Calculated properties

## SrMgCuAs$_{2}$ in P3m1
MACE-MPA-0 (machine-learned potential) results
lowest optical phonon frequency at Γ (imaginary shown as negative): 80.39 cm-1

## Li$_{2}$CuN in P3m1, +1.5% [11$\bar{2}$0] uniaxial strain
PBEsol results
volume per atom: 10.8 Å^3/atom